DFT results

Compound, Space group, Method, Remark, Mixing energy relative to AgBr and CuBr in the Fm-3m structure [meV atom⁻¹]
Ag₃CuBr₄, "Pm-3m, No. 221", r2SCAN meta-GGA, doubtful: the cell and its end members may not have kept one structure, 30.87